{"formula": "C2SiW", "sg": "#186", "case": "+3% biaxial strain in the (0001) plane", "xc": "GGA-PBE", "N(E) within ~0.2 eV of EF [states/eV per atom]": 0.485, "strain-induced change in total energy [meV atom⁻¹]": 27.70, "average in-plane stress (tensile positive) [GPa]": 11.98}
{"formula": "AlIn2N3", "sg": "#36", "case": "-2% uniaxial strain along [010]", "xc": "PET-OMAD-S+D3(BJ) (machine-learned potential)", "strain-induced change in total energy [meV atom⁻¹]": 2.965, "uniaxial stress σ (positive in tension) [GPa]": -3.578}